Computed values

Crystal & Symmetry & System & Functional & Result \\
\hline
beta-Si3N4 & P63/m & interstitial Si, charge -3, C3h symmetry & DFT (r2SCAN) & mean Si–Si distance (defect Si to 3 neighbours) 2.341 Å; total spin magnetic moment 1 μ_B \\
zinc-blende Si$_{0.5}$Ge$_{0.5}$ & - & point defect $\mathrm{Si_{i}}$, an ordered alloy, charge 0, C1 symmetry & DFT (r2SCAN) & average distance between the defect Si atom and 3 neighboring Si atoms (64-site supercell, single k-point) 2.363 Å; total spin magnetic moment 0 μ_B \\